Calculated properties

| Crystal | System | Method | Shortest adsorbate–surface N–Sn distance [Å] | Minimum H-bond length, adsorbate N-H···O (H···acceptor distance) [Å] | Largest adsorption-induced change in C-N bond length [Å] | Largest adsorption-induced change in N-H bond length [Å] | Largest adsorption-induced change in C-H bond length [Å] |
|---|---|---|---|---|---|---|---|
| HNMe2 adsorbed on bare rutile SnO2(110) | coverage 0.78 per nm², intact | r2SCAN+rVV10 | 2.24 | 1.91 | 0.027 | 0.027 | -0.014 |